NaScS2 (R-3m), (11-20) surface, 7.4 Å film by HSE06 → theoretical minimum direct band gap 3.183 eV